Calculated properties

formula	symmetry	system	functional	result
fcc iridium	Fm-3m	+3% biaxial strain in the (001) plane, other dimensions held	PBE	basal-plane ρλ 3.717 10⁻¹⁶ Ω m²; (ρλ)_c 3.985 10⁻¹⁶ Ω m²
greenockite (cadmium(II) sulfide)	-	+1.5% biaxial strain in the (0001) plane	PBE+D3(BJ)	strain energy 3.089 meV per atom; mean in-plane stress σ_∥ (positive = tensile) 1.353 GPa